formula & symmetry & case & theory & remark & result \\
\hline
SrHN & Cmcm & - & PBEsol & without LO-TO splitting & top optical phonon 3207 cm⁻¹ \\
GeSi3C4 & P-4m2 & +3% [001] uniaxial strain & HISS & - & theoretical smallest direct gap 2.956 eV \\
InGa3P2Sb2 & P3m1 & (0001) plane strained biaxially by +1.5% & PET-OMat-S (machine-learned potential) & - & lowest optical phonon at the zone centre (negative if imaginary) 35.22 cm⁻¹ \\
Mg4ZrSnO8 & P2/m & - & r2SCAN & - & mean distance from Zr to its 6 nearest neighbours 2.096 Å; mean distance from Sn to its 6 nearest neighbours 2.070 Å \\
K2BeGeCl6 & R3 & - & r2SCAN & - & hole mass (harmonic mean over directions) 5.717 m_e \\
InAlO3 & Cmc21 & - & SevenNet-0+D3(BJ) (machine-learned potential) & - & volume 12.3 Å³ per atom \\
Cd2HgZn3Te6 & P3m1 & - & MACE-MPA-0 (machine-learned potential) & - & volume 33.2 Å³ per atom \\
Lu2Cl3I3 & P-6 & - & PET-MAD-S 1.6 (machine-learned potential) & - & volume 34.2 Å³ per atom \\